interstitial H atom close to the interface of amorphous HfO2 with single-layer WS2, 5.6 Å into the amorphous HfO2 from interface 2, bonded to 1 O at charge +1, bonded to 3 Hf at charge -1
functional: HSE06+D3(BJ)
remark: one site in one model; shallow levels aren't counted; its depth differs with its charge
stable charge across the gap of monolayer WS2: 1 e